Simulation summary

* interfacial Si dangling bond (O₂Si back-bonds) at the Si(001)/SiO₂ interface, structural model 2, 0.9 Å into the amorphous SiO2 from interface 1, total charge +1, reaction: Si-H → H in one of that atom's back bonds: HISS (remark: one path at one site in one model; the bonds that change differ from those named; more than one step, with one saddle converged; the same calculation in HSE06 missed its lab check) transition-state energy relative to the neutral passivated site and a hole at the Si valence-band maximum 2.36 eV